- LaZnSn2Si (I4mm): hybrid DFT (HSE06) (remark: doubtful: it includes the strain energy of another functional's geometry) E_form -0.24 eV/atom
- Sr2AsCl (R-3m): DFT (PBEsol) E_form -1.70 eV/atom
- V2B (I4/mcm): PET-OMat-S (machine-learned potential) E_form -0.53 eV/atom
- Ba2MgH6 (P-3m1): WC E_form -0.50 eV/atom
- PtNiCu2 (P4/mmm): vdW-DF2 E_form -0.07 eV/atom
- anorpiment (diarsenic trisulfide) (P-1): DFT-LDA (remark: doubtful: it includes the strain energy of another functional's geometry) E_form -0.15 eV/atom; vs observed: As2S3 (orpiment, P21/c): formation enthalpy -96.2 kJ/mol (298.15 K)
- KSe (dipotassium diselenide) (Immm): BLYP E_form -1.12 eV/atom
- Rh2AgCu3 (P4/mmm): SevenNet-l3i5 (machine-learned potential) (remark: doubtful: it relaxed to a cell whose proportions differ from the given one's by over 8%) E_form 0.07 eV/atom
- Ti2VSi2Ge (Cmmm): DFT (r2SCAN) E_form -0.42 eV/atom
- VPt5 (Cmmm): hybrid DFT (HSE06) E_form -0.50 eV/atom
- CdAl4P4Se (R3m): DFT (r2SCAN) E_form -0.72 eV/atom
- K2CdGeS4 (C2): hybrid DFT (HSE06) E_form -0.96 eV/atom
- ordered MoSe1.5Te0.5 (P-6m2): DFT-LDA (remark: doubtful: it includes the strain energy of another functional's geometry) E_form -0.55 eV/atom
- BaCdSn (P63/mmc): DFT (PBEsol) E_form -0.58 eV/atom
- Cu2HfP2 (P-3m1): vdW-DF3-opt2 (remark: doubtful: it includes the strain energy of another functional's geometry) E_form -0.63 eV/atom
- SrLa2Ag (P4mm): DFT (PBEsol) E_form -0.08 eV/atom
- ZrNbCSi (P-3m1): DFT-LDA E_form -0.72 eV/atom
- YGe3 (Pm-3m): TM E_form -0.52 eV/atom
- GaSi5 (P-3m1): PET-MAD-S 1.6 (machine-learned potential) (remark: doubtful: it relaxed to a cell whose proportions differ from the given one's by over 8%) E_form 0.65 eV/atom
- YAlH6 (R-3m): DFT (PBEsol) E_form -0.18 eV/atom
- Au2SiBi2 (P21/m): DFT (r2SCAN) E_form 0.12 eV/atom
- BiSbSiO5 (Cm): DFT (r2SCAN) E_form -1.96 eV/atom
- Al2Ga2N2PAs (Fmm2): hybrid DFT (HSE06) E_form -0.47 eV/atom
- TiPtNiAl (F-43m): optB88-vdW E_form -0.82 eV/atom
- Mg2Hg2ZnS5 (R3m): DFT (r2SCAN) E_form -0.93 eV/atom
- Ga3AlP3N (Pm): DFT (r2SCAN) E_form -0.52 eV/atom
- Sc3Bi2 (R-3m): DFT-LDA E_form -0.52 eV/atom
- SrB2S4 (Cccm): PET-OMAD-S+D3(BJ) (machine-learned potential) E_form -1.13 eV/atom
- La6BiSe12 (R-3): BEEF-vdW (remark: doubtful: it includes the strain energy of another functional's geometry) E_form -1.59 eV/atom
- Ti2Ru2CN (Imm2): mBEEF (remark: doubtful: it includes the strain energy of another functional's geometry) E_form -0.49 eV/atom
- MgV2Rh3 (P4/mmm): hybrid DFT (HSE06) (remark: doubtful: it includes the strain energy of another functional's geometry) E_form -0.60 eV/atom
- Ti3RuAg4 (P4/mmm): r2SCAN+D3(BJ)-ATM E_form -0.11 eV/atom